Ga7AlAs8 [R3], Ti substituting for Ga (site 3 of 3), 1 in 14; r2SCAN; lattice parameter a 9.899 Å; lattice parameter c 11.98 Å; average distance from the impurity site to the 4 nearest atoms 2.534 Å; change in average atomic volume 0.390 %
triclinic PbCdSn2Se4 [No. 2], In replacing Pb (In_Pb), 1 out of 4; r2SCAN; lattice parameter a 4.219 Å; lattice parameter b 7.278 Å; lattice parameter c 7.375 Å; average distance from the impurity site to the 6 nearest atoms 2.978 Å; change in average atomic volume -1.232 %
rhombohedral La3BiO6 [No. 148], Lu replacing La (Lu_La), 1 out of 12; PBEsol; lattice parameter a 10.11 Å; lattice parameter c 11.82 Å; average distance from the impurity site to the 6 nearest atoms 2.282 Å; change in average atomic volume -1.617 %
orthorhombic SrSnO3 [No. 62], Na replacing Sr (Na_Sr), 1 out of 8; r2SCAN; lattice parameter a 5.717 Å; lattice parameter b 8.078 Å; lattice parameter c 5.716 Å; average distance from the impurity site to the 8 nearest atoms 2.749 Å; change in average atomic volume -0.422 %
Hf3TaSe8 [P-3m1]; r2SCAN+D3(BJ); lattice parameter a 3.689 Å; lattice parameter c 24.84 Å
Y2VO5 [C2/c], Ta substituting for Y (6-fold site), 1 in 8; r2SCAN; lattice parameter a 15.12 Å; lattice parameter b 6.722 Å; lattice parameter c 10.14 Å; average distance from the impurity site to the 6 nearest atoms 2.008 Å; change in average atomic volume -2.498 %
Ba2AgAu4Sb3 [C222], Mg substituting for Au (site 3 of 3), 1 in 12; r2SCAN; lattice parameter a 6.870 Å; lattice parameter b 6.918 Å; lattice parameter c 11.05 Å; average distance from the impurity site to the 5 nearest atoms 2.795 Å; change in average atomic volume 0.876 %
orthorhombic La2Cu3Ge [No. 69]; r2SCAN; lattice parameter a 8.013 Å; lattice parameter b 8.659 Å; lattice parameter c 14.87 Å
tetragonal Mn2Fe3Pt2Ni3 [No. 99], Au replacing Ni (Au_Ni) (site 2 of 3), dopant: Au, 16.7%; r2SCAN (remark: not the ground state); lattice parameter a 2.727 Å; lattice parameter c 17.74 Å; average distance from the impurity site to the 12 nearest atoms 2.687 Å; change in average atomic volume 2.639 %
tetragonal Sr2GaAl7 [No. 115]; r2SCAN; lattice parameter a 4.453 Å; lattice parameter c 11.14 Å
NaCl-type MnN, Ru replacing Mn (Ru_Mn), 1 out of 16; r2SCAN (remark: not the ground state); lattice parameter a 4.213 Å; average distance from the impurity site to the 6 nearest atoms 2.154 Å; change in average atomic volume 1.183 %
triclinic RaI4 [No. 2], S replacing I (S_I) (site 2 of 4), 1 out of 24; r2SCAN; lattice parameter a 6.031 Å; lattice parameter b 8.802 Å; lattice parameter c 9.320 Å; mean dopant–nearest-neighbour distance 2.392 Å; change in average atomic volume -0.561 %
cubic MgNi2 [No. 227], Mn replacing Ni (Mn_Ni), 1 out of 16; PBEsol; lattice parameter a 6.750 Å; average distance from the impurity site to the 6 nearest atoms 2.359 Å; change in average atomic volume 0.940 %
Pb3SnSe3Te [Amm2]; r2SCAN; lattice parameter a 4.404 Å; lattice parameter b 12.47 Å; lattice parameter c 8.807 Å
TaMo2S6, 2D form; r2SCAN; lattice parameter a 3.253 Å; lattice parameter b 16.90 Å; height difference Δz between the highest and lowest atoms 3.105 Å
Zr3Ni [Cmcm]; r2SCAN; lattice parameter a 3.237 Å; lattice parameter b 10.73 Å; lattice parameter c 9.175 Å
cubic Ti4SnTe8 [No. 216]; PBEsol; lattice parameter a 11.24 Å; crystal density 6.224 g/cm3; avg. NN distance rNN 2.726 Å; shortest interatomic distance 2.695 Å
monoclinic Ca2YPt9 [No. 12], Hf replacing Ca (Hf_Ca), 1 out of 6; r2SCAN; lattice parameter a 9.249 Å; lattice parameter b 5.338 Å; lattice parameter c 9.361 Å; average distance from the impurity site to the 16 nearest atoms 3.178 Å; change in average atomic volume -0.584 %
η-Ti4Cu2O, Mo replacing Ti (Mo_Ti) (16-fold site), 1 out of 16; PBEsol; lattice parameter a 11.29 Å; average distance from the impurity site to the 2 nearest atoms 2.132 Å; change in average atomic volume -0.314 %
La3Co2Sn7 [P2/m], Ni substituting for Co, 1 in 4; PBEsol; lattice parameter a 4.578 Å; lattice parameter b 4.564 Å; lattice parameter c 13.89 Å; average distance from the impurity site to the 5 nearest atoms 2.515 Å; change in average atomic volume 0.119 %
rhombohedral KLi2Sb [No. 160]; PBEsol; lattice parameter a 4.762 Å; lattice parameter c 18.16 Å
hexagonal Ni2Ge [No. 194], Pd replacing Ni (Pd_Ni) (11-fold site), 1 out of 24; r2SCAN; lattice parameter a 4.000 Å; lattice parameter c 5.057 Å; average distance from the impurity site to the 11 nearest atoms 2.601 Å; change in average atomic volume 1.492 %
trigonal Ga2Al6N7P [No. 156], Pb replacing Al (Pb_Al) (site 6 of 6), 1 out of 18; r2SCAN; lattice parameter a 3.224 Å; lattice parameter c 21.04 Å; average distance from the impurity site to the 4 nearest atoms 2.423 Å; change in average atomic volume 2.443 %
tetragonal ZrFe4Si2 [No. 136]; r2SCAN; lattice parameter a 7.014 Å; lattice parameter c 3.793 Å; crystal density 6.601 g/cm3; avg. NN distance rNN 2.432 Å; shortest interatomic distance 2.364 Å [experiment: a = 7.004, c = 3.755 Å (X-ray diffraction), density 6.63 g/cm³]